formula  system  functional  remark  transition level above valence band (+1/0) [eV]  transition level below conduction band (+1/0) [eV]
zinc-blende SeZn  Ge_Zn, total magnetization (μB): 1 for q = +1, 0 for q = 0  r²SCAN  this method missed its lab check  0.93  0.94